ordered Si$_{0.5}$Sn$_{0.5}$ (space group C222) by r2SCAN => a 3.060 Å, unit-cell edge length b 7.296 Å, unit cell dimension c 30.96 Å, theoretical density 5.643 g cm⁻³, average nearest-neighbor distance 2.684 Å, smallest separation between any tin atom and another atom 2.702 Å
TiPt$_{2}$Se$_{6}$ (space group P$\bar{3}$m1), (0001)-plane biaxial strain: +2.4%, cell clamped out of plane by PBE+D3(BJ) => average nearest-neighbor distance 2.557 Å, distance from titanium to the closest atom in its first coordination shell 2.615 Å, distance from Ti to its farthest first-shell neighbor 2.615 Å
Y3Sc2Al3N8 (space group Cm) by PBEsol => mean atomic volume 12 Å³ per atom
Sc$_{2}$GaN$_{3}$ (space group P$\bar{3}$m1) by PW91 => theoretical bandgap 0.8 eV
SnZrS$_{2}$Te$_{2}$, 2D sheet by PBE => a 3.827 Å, unit-cell edge length b 6.914 Å, average nearest-neighbor distance 2.682 Å, geometric thickness (center to center of the outermost atoms) 3.325 Å, distance from sulfur to the closest atom in its first coordination shell 2.497 Å, distance from S to its farthest first-shell neighbor 2.796 Å
EuCdZnP$_{2}$ (space group P3m1), biaxial ε$_{∥}$ = -3%, (11$\bar{2}$0) plane by PW91 => maximum site-projected spin moment 6.708 μB
Bi2SeTe2, sheet by r2SCAN => electron effective mass 0.12 m₀
RuNiAl2 (space group Cmmm), +1% uniaxial strain along [100] by PET-MAD-S 1.6 (machine-learned potential) => mean atomic volume 13 Å³ per atom
LiMgZnMn$_{3}$O$_{8}$ (space group R3m), biaxial ε$_{∥}$ = -1.5%, (0001) plane by PBEsol => a 5.631 Å, unit cell dimension c 14.65 Å, theoretical density 4.822 g cm⁻³, average nearest-neighbor distance 1.905 Å, distance from magnesium to the closest atom in its first coordination shell 2.023 Å, distance from Mg to its farthest first-shell neighbor 2.032 Å
ordered BiBr$_{0.5}$I$_{0.5}$Cl$_{2}$, 2D sheet, biaxially strained in plane by +1% by HSE06@PBE (remark: doubtful) => IP 7.8 eV
CSi$_{3}$ (space group P3m1), uniaxially strained by +1% along [0001] by Tersoff (force field) => elastic strain energy 1.261 meV atom⁻¹, axial stress under uniaxial loading (tensile positive) 2.793 GPa
PbSnO$_{2}$ (space group P4/nmm), biaxial ε$_{∥}$ = +1.6%, (001) plane by PET-OMAD-S+D3(BJ) (machine-learned potential) => elastic strain energy 4.106 meV atom⁻¹, mean in-plane normal stress in the tension-positive convention 2.286 GPa